Formula, Symmetry, Method, Result
Ni4 Pt8 Y1, I4/mmm, r²SCAN, yttrium 4d density of states at the Fermi energy per eV per yttrium atom 0.26; nickel 3d density of states at the Fermi energy per eV per nickel atom 1.19; platinum 5d density of states at the Fermi energy per eV per platinum atom 0.70
YAuZnGa2, I-4m2, r²SCAN, principal component of the electric field gradient at the yttrium site 2.63 ×10²¹ V/m²; yttrium electric field gradient (EFG) asymmetry parameter 0.00; principal component of the electric field gradient at the zinc site -1.85 ×10²¹ V/m²; zinc electric field gradient (EFG) asymmetry parameter 0.00; magnitude of CQ(Zn) 5.45 MHz; maximum zinc nuclear quadrupole resonance (NQR) frequency 1.64 MHz